Simulation summary

[DFT (PBEsol)] In3Bi3Te5Se (space group Cm): formation enthalpy = -0.21 eV atom⁻¹
[r2SCAN+D3(BJ)-ATM] ZnSiO3 (zinc metasilicate) (space group Ibam): calculated largest gap near EF = 4.056 eV, calculated energy separation between the highest filled and lowest empty states = 4.056 eV